Pt$_{0.75}$Sc$_{2.25}$In [Pm-3m], randomly substituted solid solution | r²SCAN (remark: The cell didn't keep the structure that is given, since its atoms moved up to 2.8 Å from their sites and it was strained by 13%, so its values are those of a distorted form) | enthalpy of formation: -0.68 eV atom⁻¹